Simulation summary

According to r2SCAN+rVV10 with independent particles and HSE06's gap, PtBr₄ (space group I4₁/a, No. 88) (gap: HSE06, wavelength: 589, thickness: 500) has an electronic permittivity by independent particles of 7.35. According to DFT (r2SCAN), Sr₂Fe₂O₅ (space group P4/mmm, No. 123) has a density of 5.26 g/cm³ and a cohesive energy of 5.38 eV/atom. According to r2SCAN+rVV10, Cs₃OBr (space group P6₃/mmc, No. 194) has a volume of 36.0 Å³ per atom. According to DFT (r2SCAN), ZnMoO₄ (space group I4̄, No. 82) has a net magnetic moment of 0.00 μB per atom. According to r2SCAN+U, Cs₃NiO₂(O₂)₂ (space group P1̄, No. 2) has a formation energy of -1.09 eV per atom. At the DFT (r2SCAN) level, Y₂CS (space group R3̄m, No. 166) shows a volume of 19.1 Å³ per atom. At the DFT (r2SCAN) level, La₂Fe₂Co₁₂Zn₃ (space group Cm, No. 8) shows a density of 8.18 g/cm³, an energy above competing phases of 104 meV/atom, a cohesive energy of 4.17 eV/atom and a states at Fermi level of 0.55 per eV per atom. According to r2SCAN+rVV10, NaBe₂(BO₃)Cl₂ (space group R32, No. 155) has a density of 2.15 g/cm³, an energy above competing phases of -23 meV/atom and a cohesive energy of 5.48 eV/atom.